Calculated properties

compound  space group  case  lab value  theory  remark  result
ordered Ta0.5Nb0.5N  P-3m1  -  -  MACE-MPA-0 (machine-learned potential)  -  single-crystal elastic constant C44 143.9 GPa
W2Mo3  C2/m  (110) surface, 12.6 Å film  -  GGA-PBEsol  -  electronic density of states near the Fermi level (within about 0.2 eV) 0.797 states/eV per atom
AgCuS2  P2_1/c  -  -  PBE+D3(BJ)  -  electronic density of states near the Fermi level (within about 0.2 eV) 0.391 states/eV per atom
NaNbO3  R3c  N substituting for O, 16.7% N  undoped NaNbO3 (Pbcm): band gap 3.48 eV  HSE  -  calculated largest energy gap near the Fermi level 0.879 eV; calculated energy gap between occupied and unoccupied states 0.000 eV; total magnetization of the cell 1 μB; maximum site-projected spin moment 0.616 μB
LiSr3CaGaAs4  Cm  -  -  GGA-PBE  -  mean nearest-neighbour (NN) separation for calcium 2.873 Å; mean nearest-neighbour (NN) separation for strontium 3.073 Å
CaMgH4  P21/m  -  -  PBE+D4  -  CBM effective mass 0.78 mₑ
GaAlAsSb  Pmm2  -  -  GGA-PBEsol  doubtful: the gap is so narrow that the bands may be crossed or inverted  calculated band gap 0.13 eV
ordered Hf0.5Zr0.5C  R-3m  (10-10) face, d_slab = 4.7 Å  -  GGA-PBE  -  electronic density of states near the Fermi level (within about 0.2 eV) 0.862 states/eV per atom
W2SSe3  P3m1  neutral Se vacancy (site 2 of 3), 24-atom cell  -  PBE+D3(BJ)  -  mean radial displacement of the defect's first coordination shell (positive outward) -0.077 Å; maximum host-atom displacement Δr_max 0.097 Å
ordered Mg0.5Zn0.5Se  R3m  -  -  PET-OMat-S (machine-learned potential)  -  cell volume per atom 25.3 Å³/atom
CdHgBe2S4  P3m1  -  -  HSE06@PBE  -  calculated band gap 1.80 eV
ordered Sn0.5Si0.5C  P3m1  Bi replacing Sn (Bi_Sn) (site 1 of 3), substitution level 1/9  -  SevenNet-l3i5 (machine-learned potential)  -  energy of substitution 1.77 eV
3R-InSe  -  atomically thin sheet, 2 monolayers  -  PBE+D3(BJ)  -  ionization potential (IP) 5.63 eV
In2Si2O7  C2/m  -  -  optB88-vdW  -  formation energy per atom -2.35 eV atom⁻¹
Mn2ZnAl  P4/mmm  (110) face, d_slab = 3.9 Å  -  GGA-PBE  -  average nearest-neighbour interatomic distance 2.609 Å; vertical distance between the film's topmost and bottommost nuclei 2.112 Å; shortest nearest-neighbor distance 2.597 Å
ordered Ge1.5Si1.5N4  R3  neutral vacancy on the Ge sublattice (V_Ge), cell size N_atoms = 28  -  GGA-PBE  -  total magnetization of the cell 4 μB; maximum site-projected spin moment 0.731 μB
PAsO4  Pnma  Ge substituting for P, 1 in 8  -  PBE+D3(BJ)  -  total magnetization of the cell 1 μB; maximum site-projected spin moment 0.530 μB
In2CS  R3m  (11-20) face, d_slab = 7.7 Å  -  DFT-LDA  -  electron affinity χ 4.68 eV
GaAl2As2P  Cm  (010) face, d_slab = 8.0 Å  -  PET-MAD-S 1.6+D3(BJ) (machine-learned potential)  -  γ_surf 0.99 J/m2
Pt2SSe3  P2/m  sheet, 2 layers  -  GGA-PBEsol  doubtful  electronic density of states near the Fermi level (within about 0.2 eV) 0.161 states/eV per atom
ordered W0.5Mo0.5Se2  P-6m2  N replacing Se (N_Se) (next to 3 W), substitution level 1/16  -  HSE  doubtful: the step to a band edge, which was taken from another method's bands, may not hold here  calculated energy gap between occupied and unoccupied states 0.000 eV
Ba2AlSb  -  (010)-oriented slab, approximately 10 Å thick, indexed in the unit cell of the ordered structure  -  GGA-PBE  -  electronic density of states near the Fermi level (within about 0.2 eV) 0.926 states/eV per atom
Hf3ZrSi4Se2S2  I4mm  -  -  GGA-PBEsol  -  cell volume per atom 17.0 Å³/atom
W4Mo3  I4/mmm  (001) surface, 11.0 Å film  -  r²SCAN  -  workfunction 4.08 eV